Task: estimate the DFT-r2SCAN result for W substituting for Zr in Hf3Zr2N5 in C2/m (1 in 6).
Answer: density of states within about 0.4 eV of the Fermi level 0.295 states/eV per atom

Task: estimate the vdW-DF-cx result for CsTiF3 in Pm-3m (remark: doubtful).
Answer: density of states within about 0.4 eV of the Fermi level 0.543 states/eV per atom and spin polarisation near the Fermi level 99.99 %

Q: What does WC give for KPb2 in Fd-3m (remark: doubtful)?
A: The density of states within about 0.4 eV of the Fermi level is 0.669 states/eV per atom.

Q: What does DFT-r2SCAN give for TaCo2Ni in R-3m?
A: The density of states within about 0.4 eV of the Fermi level is 0.511 states/eV per atom, the spin polarisation near the Fermi level is -43.40 % and the largest spin moment on one atom is 0.678 μB.

Task: estimate the DFT-PBEsol result for O on the N site (site 2 of 3) in ordered Hf0.2Ti0.8N in R-3m (5% O substitution).
Answer: density of states within about 0.4 eV of the Fermi level 0.384 states/eV per atom

Task: estimate the RPBE result for a neutral Y-on-Co antisite in YScCo4B4 in P4/mmm (40-atom supercell).
Answer: density of states within about 0.4 eV of the Fermi level 0.539 states/eV per atom

Q: What does DFT-r2SCAN give for Cu on the Ru site (next to 6 Pt and 6 Ru) in Ru2Pt in R32 (1 of 16 replaced)?
A: The density of states within about 0.4 eV of the Fermi level is 1.080 states/eV per atom.

Task: estimate the DFT-PBE result for La on the Hf site in HfB2 (hafnium diboride) in P-3m1 (1 of 18 replaced).
Answer: density of states within about 0.4 eV of the Fermi level 0.075 states/eV per atom

In the lab, CoFe (Pm-3m) shows an ordered moment of 2.8 μB (for Fe, ordered alloy, approximate, neutron diffraction and magnetization).
Task: estimate the BLYP result for CoFe in P3m1.
Answer: density of states within about 0.4 eV of the Fermi level 1.339 states/eV per atom, spin polarisation near the Fermi level -13.10 % and largest spin moment on one atom 2.257 μB

Q: What does DFT-PBE give for a neutral Ge vacancy defect in GeAlAsSe in P4/mmm (32-atom supercell)?
A: The density of states within about 0.4 eV of the Fermi level is 0.247 states/eV per atom.

Task: estimate the DFT-r2SCAN result for a neutral Sr vacancy (4-fold site) in Sr3Hg2 in P4/mbm (30-atom cell).
Answer: density of states within about 0.4 eV of the Fermi level 0.801 states/eV per atom

Q: What does DFT-PBE give for Fe2W in P63/mmc (remark: doubtful)?
A: The density of states within about 0.4 eV of the Fermi level is 1.135 states/eV per atom, the spin polarisation near the Fermi level is 8.24 % and the largest spin moment on one atom is 1.171 μB.

Q: What does optB88-vdW give for F on the C site in HfZr3CN3 in P3m1 (1 of 4 replaced)?
A: The density of states within about 0.4 eV of the Fermi level is 0.275 states/eV per atom.

Q: What does DFT-PBE give for Mn on the Ni site in CoNi3Si8 in Pm-3m (1 of 6 replaced)?
A: The density of states within about 0.4 eV of the Fermi level is 0.266 states/eV per atom.

Task: estimate the rev-vdW-DF2 result for Re on the W site in NbWS2Te2 in P-6m2 (1 of 4 replaced).
Answer: density of states within about 0.4 eV of the Fermi level 0.637 states/eV per atom

Q: What does DFT-PBEsol give for ordered Ta0.5Nb0.5 in R-3m?
A: The density of states within about 0.4 eV of the Fermi level is 1.308 states/eV per atom.

Q: What does DFT-PBEsol give for Sn2GePb in C2?
A: The density of states within about 0.4 eV of the Fermi level is 0.206 states/eV per atom.

Task: estimate the DFT-PBE result for B substituting for C in TiNbCN in P3m1 (25% B).
Answer: density of states within about 0.4 eV of the Fermi level 0.704 states/eV per atom

Task: estimate the DFT-r2SCAN result for ZrTe2 (zirconium ditelluride) in P-3m1 (with +1.5% equibiaxial strain applied parallel to (0001)).
Answer: density of states within about 0.4 eV of the Fermi level 0.259 states/eV per atom

Task: estimate the DFT-PBE result for Hf on the Nb site (site 2 of 2) in TaNb2CN2 in Imm2 ((001) biaxial strain ε_∥ = +1.5% (ordered-cell indexing), 25% Hf).
Answer: density of states within about 0.4 eV of the Fermi level 0.381 states/eV per atom

Task: estimate the PBEsol+SOC result for Ga substituting for Si (next to 6 Ti) in TaTi2C2Si in P3m1 (25% Ga).
Answer: density of states within about 0.4 eV of the Fermi level 0.338 states/eV per atom

Q: What does DFT-PBE give for a neutral Ge vacancy defect (next to 1 C) in Ge3C in R3m (28-atom supercell)?
A: The density of states within about 0.4 eV of the Fermi level is 0.183 states/eV per atom.

Q: What does DFT-PBEsol give for Fe on the Co site (site 1 of 2) in LiCo2 in P63/mmc (1 of 24 replaced)?
A: The density of states within about 0.4 eV of the Fermi level is 0.986 states/eV per atom, the spin polarisation near the Fermi level is -51.75 %, the net spin moment of the cell is 36.06 μB and the largest spin moment on one atom is 2.436 μB.

Task: estimate the DFT-PBE result for C on the N site (next to 2 Mo and 4 Nb) in NbMoN2 in Pmm2 (25% C substitution).
Answer: density of states within about 0.4 eV of the Fermi level 0.249 states/eV per atom